Relaxed structures from a DFT study of interstitial Pt at the 90° Shockley partial in Si (Fd-3m)

They can include metastable forms and reference structures, such as a clean host or a free molecule. Learned potentials proposed many of the starting structures, and made any amorphous part.

The defect in the dipole's cell (PtSi576, charge -1, net moment 1 μB), relaxed in r2SCAN:
577
Lattice="18.8433 -18.9121 -0.0004 21.0148 18.9121 -0.0003 0 0 15.3992" pbc="T T T"
Si 16.459 -12.995 0.044
Si 23.087 -12.989 0.044
Si 18.672 -12.207 0.038
Si 25.258 -12.152 0.036
Si 11.925 -9.873 0.031
Si 9.704 -5.795 0.046
Si 30.699 5.742 0.034
Si 32.937 6.632 0.045
Si 26.251 9.051 0.001
Si 28.493 9.847 0.031
Si 15.164 12.18 0.033
Si 21.753 12.211 0.037
Si 17.342 13.003 0.042
Si 23.969 12.997 0.047
Si 21.016 -16.151 0.099
Si 16.566 -15.354 0.084
Si 7.474 -6.665 0.05
Si 9.694 -3.377 0.067
Si 5.069 -2.75 0.107
Si 31.744 -2.801 0.097
Si 35.374 2.754 0.097
Si 8.649 2.899 0.128
Si 30.881 3.327 0.094
Si 4.347 3.57 0.1
Si 17.247 15.353 0.095
Si 23.873 15.357 0.09
Si 19.423 16.163 0.096
Si 37.96 -0.391 0.181
Si 2.49 0.403 0.188
Si 35.707 0.401 0.24
Si 4.745 -0.393 0.257
Si 31.243 -0.514 0.501
Si 9.092 0.62 0.53
Si 11.359 0.63 1.425
Si 28.968 -0.645 1.55
Si 15.734 -0.397 1.693
Si 24.623 0.406 1.732
Si 26.4 -3.603 1.821
Si 13.144 -3.478 1.823
Si 19.89 -3.542 1.832
Si 28.61 -2.93 1.832
Si 15.443 -2.743 1.82
Si 22.123 -2.737 1.826
Si 22.375 -0.383 1.778
Si 17.994 0.394 1.758
Si 18.276 2.744 1.817
Si 24.958 2.752 1.832
Si 11.775 2.913 1.784
Si 20.511 3.549 1.831
Si 13.988 3.6 1.803
Si 14.05 5.94 1.843
Si 15.296 -9.84 1.928
Si 21.943 -9.849 1.919
Si 28.52 -9.788 1.866
Si 17.526 -9.055 1.917
Si 24.137 -9.043 1.91
Si 30.734 -6.772 1.864
Si 17.555 -6.693 1.876
Si 24.151 -6.703 1.872
Si 13.081 -5.86 1.878
Si 19.786 -5.902 1.87
Si 26.353 -5.935 1.852
Si 32.905 -5.942 1.949
Si 27.259 3.503 1.873
Si 20.625 5.908 1.868
Si 27.33 5.874 1.895
Si 16.255 6.709 1.865
Si 22.859 6.699 1.878
Si 9.687 6.807 1.86
Si 16.278 9.054 1.904
Si 22.895 9.062 1.917
Si 11.903 9.823 1.866
Si 25.128 9.845 1.93
Si 18.476 9.855 1.916
Si 17.706 -16.144 2.02
Si 19.9 -15.351 2.016
Si 13.101 -13.019 1.978
Si 19.789 -12.996 1.969
Si 15.324 -12.208 1.963
Si 21.985 -12.201 1.963
Si 10.813 -9.036 1.955
Si 10.825 -6.63 1.958
Si 6.319 -5.891 1.98
Si 32.838 -3.6 2.003
Si 6.247 -3.518 2.018
Si 34.987 -2.753 2.024
Si 8.467 -2.652 2.028
Si 5.444 2.77 2.035
Si 34.247 3.529 2.039
Si 7.57 3.665 2.04
Si 7.51 5.997 1.968
Si 29.596 6.61 1.952
Si 29.61 9.018 1.954
Si 18.441 12.209 1.959
Si 25.106 12.216 1.965
Si 20.639 13.003 1.967
Si 20.537 15.359 2.013
Si 22.735 16.152 2.022
Si 1.421 -0.399 2.107
Si 39.03 0.409 2.1
Si 32.05 2.675 2.068
Si 34.615 -0.409 2.176
Si 5.812 0.422 2.205
Si 8.09 -0.312 2.388
Si 32.335 0.326 2.361
Si 12.37 -0.305 3.42
Si 27.996 0.309 3.493
Si 25.714 -0.395 3.627
Si 14.661 0.407 3.593
Si 25.408 -2.741 3.738
Si 12.022 -2.649 3.74
Si 19.059 -0.401 3.696
Si 21.307 0.408 3.706
Si 14.991 2.751 3.72
Si 17.213 3.54 3.744
Si 10.773 3.763 3.733
Si 18.639 -9.842 3.848
Si 25.225 -9.824 3.84
Si 14.167 -9.053 3.848
Si 20.852 -9.049 3.839
Si 27.421 -9.047 3.796
Si 14.194 -6.672 3.808
Si 20.879 -6.691 3.8
Si 27.42 -6.729 3.78
Si 29.642 -6.058 3.788
Si 16.447 -5.905 3.797
Si 23.092 -5.887 3.793
Si 29.643 -3.758 3.764
Si 16.544 -3.542 3.753
Si 23.189 -3.531 3.757
Si 18.803 -2.753 3.754
Si 28.404 2.648 3.759
Si 21.592 2.759 3.756
Si 23.852 3.546 3.758
Si 17.319 5.897 3.784
Si 23.963 5.909 3.799
Si 10.779 6.069 3.773
Si 12.997 6.748 3.772
Si 19.534 6.699 3.797
Si 26.216 6.683 3.819
Si 12.999 9.069 3.792
Si 19.569 9.058 3.835
Si 15.193 9.853 3.828
Si 21.784 9.851 3.846
Si 21.016 -16.152 3.949
Si 16.586 -15.349 3.948
Si 16.462 -12.99 3.895
Si 23.086 -12.992 3.894
Si 18.675 -12.202 3.888
Si 25.257 -12.157 3.888
Si 11.929 -9.857 3.881
Si 7.475 -6.663 3.899
Si 9.705 -5.794 3.895
Si 9.695 -3.376 3.916
Si 30.745 3.375 3.915
Si 4.347 3.568 3.95
Si 30.719 5.789 3.894
Si 32.952 6.657 3.897
Si 26.25 9.06 3.854
Si 28.494 9.849 3.879
Si 15.159 12.191 3.869
Si 21.754 12.211 3.886
Si 17.34 13.007 3.887
Si 23.97 12.997 3.895
Si 17.241 15.358 3.94
Si 23.875 15.357 3.938
Si 19.421 16.162 3.943
Si 31.765 -2.871 3.959
Si 5.071 -2.75 3.955
Si 37.951 -0.393 4.026
Si 2.495 0.403 4.036
Si 35.4 2.758 3.968
Si 8.649 2.9 3.976
Si 4.748 -0.393 4.106
Si 35.692 0.398 4.081
Si 31.315 -0.592 4.354
Si 9.092 0.621 4.378
Si 29.059 -0.607 5.321
Si 11.357 0.631 5.273
Si 15.732 -0.395 5.545
Si 22.393 -0.384 5.622
Si 17.991 0.396 5.613
Si 24.652 0.406 5.571
Si 11.773 2.914 5.633
Si 28.52 -9.793 5.719
Si 30.738 -6.786 5.721
Si 17.556 -6.693 5.727
Si 24.163 -6.69 5.722
Si 13.082 -5.857 5.729
Si 19.787 -5.901 5.721
Si 26.368 -5.919 5.702
Si 26.43 -3.58 5.667
Si 13.144 -3.476 5.674
Si 19.892 -3.542 5.683
Si 28.646 -2.892 5.659
Si 15.443 -2.742 5.671
Si 22.126 -2.735 5.678
Si 18.273 2.746 5.669
Si 24.967 2.751 5.673
Si 27.274 3.482 5.684
Si 13.984 3.602 5.652
Si 20.509 3.551 5.683
Si 14.049 5.942 5.693
Si 20.624 5.91 5.718
Si 27.335 5.863 5.733
Si 16.254 6.71 5.71
Si 22.857 6.7 5.728
Si 9.687 6.803 5.712
Si 16.277 9.054 5.746
Si 11.904 9.811 5.721
Si 13.096 -13.022 5.828
Si 19.793 -12.993 5.819
Si 15.322 -12.212 5.815
Si 21.989 -12.196 5.813
Si 15.294 -9.842 5.778
Si 21.949 -9.842 5.769
Si 17.525 -9.056 5.768
Si 10.813 -9.031 5.807
Si 24.143 -9.034 5.76
Si 10.825 -6.626 5.809
Si 32.915 -5.971 5.808
Si 6.318 -5.889 5.829
Si 7.51 5.995 5.819
Si 29.596 6.625 5.806
Si 29.608 9.029 5.807
Si 22.894 9.063 5.767
Si 18.475 9.857 5.763
Si 25.126 9.851 5.781
Si 18.44 12.21 5.805
Si 25.105 12.22 5.817
Si 20.639 13.004 5.814
Si 17.719 -16.142 5.876
Si 19.91 -15.348 5.87
Si 32.853 -3.639 5.869
Si 6.247 -3.517 5.867
Si 34.988 -2.757 5.875
Si 8.467 -2.651 5.877
Si 39.033 0.409 5.941
Si 31.967 2.655 5.874
Si 5.446 2.768 5.884
Si 34.192 3.519 5.864
Si 7.572 3.663 5.89
Si 20.539 15.359 5.859
Si 22.737 16.151 5.869
Si 1.423 -0.4 5.951
Si 34.629 -0.408 6.033
Si 5.815 0.421 6.055
Si 8.092 -0.312 6.238
Si 32.344 0.315 6.211
Si 12.365 -0.304 7.269
Si 28.049 0.313 7.312
Si 14.655 0.408 7.442
Si 19.071 -0.398 7.543
Si 25.749 -0.39 7.464
Si 27.423 -9.042 7.646
Si 20.884 -6.688 7.65
Si 27.425 -6.722 7.631
Si 29.644 -6.042 7.633
Si 16.449 -5.903 7.647
Si 23.098 -5.882 7.642
Si 29.649 -3.737 7.608
Si 16.546 -3.54 7.603
Si 23.202 -3.526 7.604
Si 18.806 -2.75 7.604
Si 25.424 -2.734 7.585
Si 12.02 -2.647 7.59
Si 21.326 0.409 7.552
Si 28.396 2.658 7.603
Si 14.986 2.752 7.568
Si 21.6 2.76 7.601
Si 17.204 3.546 7.592
Si 23.865 3.547 7.603
Si 10.773 3.761 7.585
Si 17.315 5.903 7.633
Si 23.965 5.91 7.647
Si 10.779 6.066 7.625
Si 12.996 6.746 7.626
Si 19.531 6.703 7.645
Si 13 9.067 7.649
Si 16.463 -12.99 7.745
Si 23.089 -12.989 7.744
Si 18.677 -12.201 7.738
Si 25.259 -12.153 7.737
Si 11.93 -9.854 7.731
Si 18.641 -9.841 7.697
Si 25.228 -9.819 7.69
Si 14.168 -9.052 7.699
Si 20.854 -9.046 7.689
Si 7.472 -6.658 7.749
Si 14.195 -6.67 7.658
Si 9.703 -5.792 7.746
Si 30.718 5.792 7.741
Si 26.221 6.677 7.661
Si 32.951 6.659 7.748
Si 19.566 9.06 7.684
Si 26.252 9.057 7.699
Si 15.2 9.834 7.679
Si 21.782 9.853 7.695
Si 28.492 9.857 7.729
Si 15.173 12.165 7.72
Si 21.753 12.212 7.735
Si 17.345 13.002 7.736
Si 23.968 12.999 7.746
Si 21.026 -16.151 7.799
Si 16.568 -15.349 7.786
Si 9.693 -3.375 7.767
Si 31.781 -2.88 7.811
Si 5.071 -2.751 7.805
Si 35.372 2.758 7.8
Si 8.649 2.899 7.828
Si 30.734 3.377 7.76
Si 4.354 3.57 7.8
Si 17.25 15.354 7.786
Si 23.873 15.358 7.788
Si 19.427 16.161 7.79
Si 37.969 -0.391 7.87
Si 2.497 0.403 7.882
Si 35.719 0.403 7.924
Si 4.749 -0.394 7.954
Si 31.339 -0.6 8.2
Si 9.09 0.62 8.231
Si 11.356 0.63 9.126
Si 29.08 -0.593 9.171
Si 15.729 -0.396 9.39
Si 24.683 0.406 9.418
Si 26.442 -3.571 9.517
Si 13.142 -3.476 9.523
Si 19.898 -3.539 9.531
Si 28.659 -2.877 9.512
Si 15.44 -2.742 9.519
Si 22.136 -2.732 9.526
Si 22.414 -0.382 9.468
Si 17.986 0.397 9.454
Si 18.268 2.747 9.511
Si 24.967 2.752 9.523
Si 11.774 2.912 9.485
Si 27.271 3.485 9.535
Si 13.986 3.6 9.504
Si 20.5 3.553 9.521
Si 14.05 5.939 9.545
Si 15.296 -9.84 9.628
Si 21.951 -9.84 9.618
Si 28.521 -9.79 9.569
Si 17.527 -9.055 9.617
Si 24.146 -9.03 9.61
Si 30.734 -6.768 9.574
Si 17.559 -6.691 9.576
Si 24.168 -6.685 9.571
Si 32.925 -5.991 9.65
Si 13.081 -5.857 9.578
Si 19.791 -5.898 9.57
Si 26.373 -5.911 9.552
Si 20.622 5.911 9.565
Si 27.333 5.864 9.58
Si 16.254 6.71 9.566
Si 22.856 6.702 9.574
Si 9.687 6.805 9.562
Si 16.277 9.055 9.606
Si 22.893 9.065 9.615
Si 11.901 9.825 9.572
Si 25.126 9.847 9.628
Si 18.476 9.855 9.615
Si 17.718 -16.141 9.712
Si 19.91 -15.347 9.711
Si 13.098 -13.021 9.677
Si 19.794 -12.992 9.668
Si 15.324 -12.211 9.664
Si 21.99 -12.194 9.662
Si 10.813 -9.03 9.657
Si 10.824 -6.626 9.659
Si 6.318 -5.891 9.681
Si 32.878 -3.669 9.702
Si 6.246 -3.518 9.719
Si 35.001 -2.761 9.72
Si 8.466 -2.652 9.729
Si 31.969 2.659 9.714
Si 5.446 2.769 9.736
Si 34.193 3.52 9.713
Si 7.572 3.664 9.741
Si 7.51 5.997 9.669
Si 29.592 6.632 9.651
Si 29.606 9.033 9.654
Si 18.442 12.208 9.656
Si 25.104 12.217 9.665
Si 20.64 13.003 9.666
Si 20.539 15.358 9.71
Si 22.736 16.151 9.72
Si 1.43 -0.399 9.799
Si 39.044 0.411 9.788
Si 34.663 -0.409 9.866
Si 5.811 0.421 9.906
Si 32.397 0.323 10.026
Si 8.088 -0.313 10.09
Si 12.368 -0.306 11.12
Si 28.073 0.323 11.179
Si 25.77 -0.387 11.321
Si 14.659 0.406 11.293
Si 16.543 -3.542 11.449
Si 18.801 -2.752 11.448
Si 25.431 -2.728 11.435
Si 12.02 -2.649 11.441
Si 19.061 -0.4 11.383
Si 21.311 0.407 11.384
Si 14.991 2.75 11.42
Si 21.578 2.759 11.439
Si 17.212 3.542 11.444
Si 23.83 3.547 11.434
Si 10.774 3.762 11.436
Si 18.642 -9.84 11.547
Si 25.23 -9.817 11.539
Si 14.168 -9.052 11.548
Si 20.856 -9.045 11.538
Si 27.425 -9.037 11.496
Si 14.194 -6.672 11.507
Si 20.886 -6.686 11.499
Si 27.429 -6.716 11.48
Si 29.641 -6.015 11.489
Si 16.447 -5.904 11.495
Si 23.101 -5.879 11.491
Si 29.656 -3.703 11.475
Si 23.206 -3.523 11.454
Si 28.395 2.666 11.455
Si 17.319 5.899 11.485
Si 23.959 5.909 11.493
Si 10.779 6.068 11.475
Si 12.996 6.749 11.474
Si 19.534 6.701 11.496
Si 26.216 6.674 11.508
Si 12.999 9.07 11.496
Si 19.568 9.059 11.536
Si 26.249 9.054 11.549
Si 15.196 9.847 11.537
Si 21.784 9.851 11.546
Si 21.017 -16.151 11.648
Si 16.582 -15.349 11.626
Si 16.464 -12.99 11.593
Si 23.088 -12.989 11.594
Si 18.677 -12.2 11.587
Si 25.259 -12.151 11.587
Si 11.93 -9.856 11.58
Si 7.473 -6.664 11.602
Si 9.703 -5.795 11.597
Si 9.693 -3.377 11.618
Si 31.817 -2.909 11.632
Si 35.396 2.755 11.636
Si 30.739 3.396 11.597
Si 4.348 3.57 11.649
Si 30.72 5.8 11.578
Si 32.953 6.66 11.596
Si 28.492 9.847 11.583
Si 15.165 12.182 11.586
Si 21.753 12.211 11.587
Si 17.344 13.001 11.587
Si 23.969 12.997 11.597
Si 17.249 15.35 11.639
Si 23.873 15.357 11.639
Si 19.426 16.161 11.642
Si 5.069 -2.75 11.657
Si 37.978 -0.391 11.715
Si 2.49 0.403 11.737
Si 8.649 2.899 11.679
Si 4.745 -0.393 11.807
Si 35.733 0.401 11.769
Si 31.417 -0.633 11.966
Si 9.091 0.62 12.08
Si 29.201 -0.498 13.027
Si 11.357 0.63 12.975
Si 15.735 -0.397 13.242
Si 24.627 0.404 13.234
Si 22.377 -0.387 13.305
Si 17.995 0.395 13.306
Si 24.915 2.75 13.35
Si 11.775 2.912 13.334
Si 27.193 3.475 13.349
Si 28.521 -9.788 13.418
Si 30.735 -6.768 13.418
Si 17.554 -6.694 13.424
Si 24.176 -6.674 13.42
Si 13.08 -5.861 13.428
Si 19.785 -5.903 13.417
Si 26.385 -5.889 13.399
Si 13.143 -3.479 13.373
Si 19.888 -3.543 13.377
Si 26.469 -3.542 13.365
Si 28.683 -2.79 13.38
Si 15.442 -2.744 13.369
Si 22.12 -2.739 13.369
Si 18.276 2.745 13.366
Si 20.512 3.549 13.379
Si 13.987 3.6 13.353
Si 14.05 5.94 13.393
Si 20.625 5.909 13.417
Si 27.32 5.852 13.428
Si 16.256 6.709 13.415
Si 22.858 6.699 13.426
Si 9.687 6.806 13.411
Si 11.903 9.826 13.418
Si 13.098 -13.028 13.524
Si 19.793 -12.991 13.518
Si 15.321 -12.213 13.512
Si 21.99 -12.193 13.511
Si 15.295 -9.843 13.476
Si 21.954 -9.837 13.468
Si 17.525 -9.057 13.466
Si 10.81 -9.04 13.508
Si 24.15 -9.022 13.458
Si 10.824 -6.632 13.509
Si 32.914 -5.957 13.518
Si 6.318 -5.891 13.531
Si 32.005 2.657 13.504
Si 34.221 3.515 13.54
Si 7.51 5.997 13.518
Si 29.587 6.601 13.5
Si 29.606 9.012 13.509
Si 16.278 9.054 13.456
Si 22.895 9.062 13.466
Si 25.127 9.845 13.48
Si 18.476 9.856 13.466
Si 18.44 12.21 13.509
Si 25.105 12.216 13.516
Si 20.639 13.004 13.517
Si 17.709 -16.142 13.566
Si 19.903 -15.348 13.565
Si 32.853 -3.622 13.584
Si 6.246 -3.518 13.569
Si 35.002 -2.765 13.575
Si 8.466 -2.652 13.578
Si 39.029 0.409 13.647
Si 5.444 2.769 13.585
Si 7.57 3.665 13.59
Si 20.537 15.359 13.562
Si 22.735 16.152 13.571
Si 1.42 -0.399 13.655
Si 34.692 -0.418 13.717
Si 32.415 0.312 13.828
Si 5.811 0.422 13.756
Si 8.089 -0.312 13.939
Pt 30 1.215 14.65
Si 12.369 -0.306 14.969
Si 14.661 0.406 15.142
Si 25.581 -0.462 15.163
Si 19.068 -0.401 15.239
Si 27.799 0.261 15.168
Si 21.319 0.408 15.245
Si 27.422 -9.037 15.343
Si 20.869 -6.703 15.347
Si 27.424 -6.715 15.328
Si 29.641 -6.027 15.331
Si 16.446 -5.907 15.345
Si 23.079 -5.907 15.34
Si 29.638 -3.719 15.313
Si 23.164 -3.56 15.3
Si 16.544 -3.543 15.301
Si 18.804 -2.753 15.3
Si 25.375 -2.792 15.279
Si 12.021 -2.649 15.29
Si 28.147 2.602 15.298
Si 14.992 2.75 15.269
Si 21.596 2.758 15.303
Si 17.213 3.541 15.294
Si 23.858 3.545 15.305
Si 10.773 3.762 15.284
Si 17.319 5.899 15.335
Si 23.964 5.907 15.347
Si 10.779 6.068 15.324
Si 12.997 6.748 15.322
Si 19.534 6.7 15.346
Si 13 9.069 15.343
Si 18.634 -9.848 15.396
Si 25.227 -9.817 15.388
Si 14.163 -9.06 15.397
Si 20.847 -9.057 15.387
Si 14.192 -6.677 15.357
Si 26.219 6.67 15.363
Si 19.568 9.059 15.386
Si 15.196 9.845 15.385
Si 21.784 9.851 15.396
